Simulation summary

Q: What does r2SCAN+rVV10 give for the etch step Cl2(g) → 2 Cl (each on 1 Al and 2 Ru) (Cl2 breaking its Cl-Cl bond) on clean RuAl(110) slab (1.00 nm² surface cell) (remark: r2SCAN+rVV10's magnetism here may be an artefact)?
A: The ZPE(product) − ZPE(separated reactants) is 0.03 eV.

Q: What does r2SCAN on r2SCAN+rVV10 geometries give for the reaction Si-N + NH3 → Si-NH2 + H-N of one molecule with one Si-N bond in hydrogenated amorphous SiCN with 39 atomic percent hydrogen (simulated as Si36N22C28H54) (one 1.77 Å Si-N bond singled out for a low TS, attacked Si center bearing 3 N and 1 C, outgoing N attached to 3 Si with its other bonds 118° and 122° from the one that breaks) (remark: the same calculation in r2SCAN+rVV10 missed its lab check on reaction energies; the glass is a bond-switching model)?
A: The reaction energy relative to the gas-phase molecule and the pristine glass (negative = exothermic) is -0.28 eV.

Q: What does r²SCAN give for a Zn atom (bonded to 4 O; 2.69 Å from the defect) at an O vacancy (charge +2; the missing O was bonded to 3 In and 2 Zn; nearest metals In at 2.0 Å, In at 2.4 Å, Zn at 2.5 Å, Zn at 2.7 Å and In at 2.7 Å) in amorphous oxide of In and Zn in the atomic ratio 1:1 (remark: such values missed their lab check; a learned potential made the glass)?
A: The C_Q(⁶⁷Zn) is -18.6 MHz and the EFG asymmetry parameter η is 0.37.

Task: estimate the CCSD(T)//PBE0-D3(BJ) result for the gas-phase reaction SiMe2(OMe)2 → SiHMe2(OMe) + HCHO (remark: not checked against measurements).
Answer: reaction enthalpy at 298 K 203.1 kJ mol⁻¹

Task: estimate the PBE0-D3(BJ) result for the gas-phase reaction SiMe2Cl2 → SiMe2Cl + Cl.
Answer: reactant Si-Cl distance to the leaving group 2.060 Å, total Wiberg-Mayer bond order to the dissociating ligand 0.88, inverse compliance constant of the breaking bond 267 N/m, q_Bader(leaving ligand) in the reactant -0.78 e and electronic dissociation energy to unrelaxed fragments 478 kJ mol⁻¹

Q: What does optB88-vdW//r2SCAN+rVV10 give for the reaction [C5H7O2]* + Mo(PhEt)2 → [C5H7O2]Mo(PhEt)* + PhEt (Mo(PhEt)2 = bis(ethylbenzene)molybdenum) at a full inhibitor layer of acetylacetone (enol) (bound by Hacac → C5H7O2* + ½ H2; 3.4 per nm²), less one molecule per cell, on TiN(100) (clean surface) (1.78 nm² supercell) (remark: not checked against measurements; from a constrained structure, not a true saddle; its electronic state is in doubt)?
A: The activation energy from the adsorbed state is 3.02 eV.

Task: estimate the rev-vdW-DF2//r2SCAN+rVV10 result for the reaction [C5H7O2]* + Hf(NMe2)4 → NMe2* + [C5H7O2]Hf(NMe2)3* (Hf(NMe2)4 = tetrakis(dimethylamido)hafnium) at a full inhibitor layer of acetylacetone (enol) (bound by Hacac → C5H7O2* + ½ H2; 2.7 per nm²) on pristine Cu(111) (1.48 nm² supercell) (remark: not checked against measurements; a product has no bond to the surface, and might desorb).
Answer: energy change of reaction from isolated reactants to adsorbed products -1.57 eV

Task: estimate the r2SCAN-D4//PBE0-D3(BJ) result for the gas-phase reaction FeI2 → FeI + I (remark: a ground state's spin is unsure).
Answer: bond dissociation enthalpy at 298 K 329.9 kJ mol⁻¹

Task: estimate the PBE0-D3(BJ) on r2SCAN+rVV10 geometries result for the reaction Si-CH3 + HF → Si-F + CH4 of one molecule with one Si-CH3 bond in Si30C10O55H30 supercell representing OSG (SiCOH) with 1 terminal methyl per 3 Si (one bond selected for low E_TS, r = 1.84 Å, θ(Si–C–X) = 110°/111°/112°, nearest neighbors of attacked Si: 3 O and 1 C, of leaving C: 3 H and 1 Si) (remark: barely checked against measurements; the glass is a bond-switching model; probably about 0.2 eV too low, to judge by coupled cluster on molecules).
Answer: energy of the transition state with respect to the separated reactants (free molecule and glass) 1.38 eV and activation energy relative to the molecule's lowest-energy state next to the bond 1.73 eV

Task: estimate the r2SCAN+rVV10//rev-vdW-DF2 result for the reaction CCHCHCHC* → CHCHCHC* + C* on Si-terminated Mo3Si(110) (remark: the same calculation in rev-vdW-DF2 missed its lab check; the barrier may be too low, as DFT didn't follow the whole path).
Answer: activation energy from the adsorbed reactant 1.55 eV

Q: What does RPBE-D3//r2SCAN+rVV10 give for ZnEt2 adsorbed on fluorinated bixbyite In2O3(111), with 3.4 bridging F per nm² (adsorbed without dissociation, 0.56/nm²) (remark: not checked against measurements; at best metastable, as a reacted form is lower in r2SCAN+rVV10; a bond of the surface opens)?
A: The adsorption energy E_ads (negative = exothermic) is -0.58 eV.

Q: What does transition-state theory on r2SCAN+rVV10 give for the reaction SiH3Cl(g) → SiH3* + Cl* (dissociative adsorption; SiH3 goes to the Ge atom and Cl to the Si atom) at neighbouring atoms of two dimers in one row (bare Si and bare Ge) on otherwise H-terminated Si(001)-(2×1) (2.36 nm² surface cell) (remark: this method missed its lab check on barriers)?
A: The lg(k/s⁻¹), adsorbed state → TS, at 800 °C is 11.4 and the lg(k/s⁻¹), adsorbed state → TS, at 1000 °C is 11.6.